Calculated properties

formula	space group	theory	shear modulus G [GPa]	E [GPa]	Poisson coefficient	density [g/cm³]	incompressibility K [GPa]	universal anisotropy
tetragonal ScSbO4	#109	DFT (r2SCAN)	95.2	245	0.29	5.39	190	2.1
trigonal EuCd2P2	#164	DFT (r2SCAN)	37.9	94.1	0.24	6.29	60.2	0.09
La6CO2N3	C2/m	DFT (r2SCAN)	67.0	170	0.27	6.87	124	0.03
tetragonal VRuRh6	#123	DFT (r2SCAN)	162	405	0.25	11.7	274	0.32
tetragonal SrCuGa6	#123	DFT (r2SCAN)	34.4	88.4	0.28	6.26	67.8	0.16
cubic Nb6CuGa	#200	DFT (r2SCAN)	61.2	164	0.34	8.48	175	0.65
Sr2Zn15Al2	R-3m	DFT (r2SCAN)	55.5	133	0.20	6.36	74.1	0.03
monoclinic La4C2N5	#12	DFT (r2SCAN)	71.6	184	0.29	6.75	143	0.23